{"compound": "amorphous InGaZnO4", "system": "In atom (with a share of the trapped electrons; neighbours O at 2.13, 2.15 and 2.18 Å; nearest metal Ga at 2.95 Å; 4.61 Å from the defect) at interstitial H (charge -1; as a hydroxyl; nearest metals Ga at 2.2 Å, Ga at 2.5 Å, Ga at 2.7 Å, Zn at 2.8 Å and In at 3.0 Å)", "method": "r²SCAN", "remark": "a learned potential made the glass; metals trap two of the electrons, and in HSE06 such forms are almost never as stable as charge +1; includes a lasting rearrangement of the glass", "number of s electrons gained within the atom's sphere on introducing the defect": 0.13}